RbK3In4Sb4H4 in R3m by PET-OMat-S (machine-learned potential) => bulk modulus B 20 GPa
Ta3B2 in P4/mbm, Te substituting for B, 1 in 12 by vdW-DF3-opt1 (remark: doubtful: it includes the strain energy of another functional's geometry) => ΔE_sub 4.9 eV